First-principles data

the reaction Sc(Me-amd)3* → Sc(Me-amd)2* + Me-amd* on Al/Sc-terminated Al3Sc(111) precovered with 10.3 Sc per nm² (2.03 nm² cell, Me-amd: N,N'-dimethylacetamidinate) was studied in rev-vdW-DF2 (remark: the surface itself rearranges; the program warned about an electronic state), where its dTS(Sc-N), breaking bond equals 3.20 Å, its ν_imag of the transition state (magnitude, slab frozen) equals 62 cm^-1, its q_Bader(ads) at the TS equals -5.40 e and its zero-point energy correction to the forward activation energy equals -0.02 eV.